Computed values

Formula; Space group; System; Functional; DOS within ~0.2 eV of E_F [states/eV per atom]; Average Fermi velocity [10⁵ m/s]
VRuPt2; P4/mmm; in the unit cell of VFePt2; WC; 1.106; 2.852